HSE06 predicts that Fe replacing Hf in monoclinic hafnia [P2$_{1}$/c, no. 14] (charge -2, spin 2, about C1 symmetry, nucleus: Hf with 7 O at 1.96 to 2.29 Å, 3.85 Å from the atom with the most spin) (remark: hardly checked against measurements for such a metal; the isotropic part lacks core polarization) has a principal ¹⁷⁷Hf hyperfine value (smallest in size) of 2.42 MHz, a principal ¹⁷⁷Hf hyperfine value (middle in size) of 2.57 MHz and a principal ¹⁷⁷Hf hyperfine value (largest in size) of 2.92 MHz.